Q: What does r2SCAN meta-GGA give for Al4Gd2La (Immm)?
A: The theoretical bandgap energy is 0.00 eV.

Task: estimate the r2SCAN meta-GGA result for BBaKN2 (Cmcm).
Answer: crystallographic density Dx 3.78 g/cm³, energy relative to competing phases 2 meV per atom and cohesive energy per atom 4.70 eV per atom